{"formula": "a-InGaZnO4 (low density, 5.53 g/cc)", "case": "Zn atom (bonded to 4 O; 3.34 Å from the defect) at an O vacancy holding one H (charge -1; as H on metal; the missing O was bonded to 3 In and 1 Ga; nearest metals Ga at 2.0 Å, In at 2.2 Å, In at 2.3 Å, In at 2.7 Å and In at 3.0 Å)", "xc": "HSE06 on r2SCAN geometries", "remark": "such values missed their lab check; a learned potential made the glass; metals trap two of the electrons, and in HSE06 such forms are almost never as stable as charge +1", "QCC C_Q for Zn-67 [MHz]": 17.0}